Simulation summary

Y2Mn3Al (space group R-3m), (11-20) surface by r2SCAN meta-GGA -> surface energy per unit area 1.46 J/m^2
MnOF (space group Pmn21) by r²SCAN+U -> calculated E_gap 0.00 eV
TiGeO3 (space group R-3) by HSE06 hybrid DFT -> calculated minimum direct energy gap 2.40 eV
Cu3Ge2Sb5 (space group P1) by r²SCAN+rVV10 -> formation energy per atom 0.04 eV/atom